Simulation summary

HoAgSn (P63mc) | r2SCAN | first-neighbor distance r(Ag–Sn) 2.80 Å | first-neighbor distance r(Ho–Ag) 3.02 Å
Ag2Cl9PbRb3 (P-3m1) | r²SCAN+rVV10 | first-neighbor distance r(Ag–Cl) 2.55 Å | first-neighbor distance r(Pb–Cl) 2.67 Å | first-neighbor distance r(Rb–Cl) 3.51 Å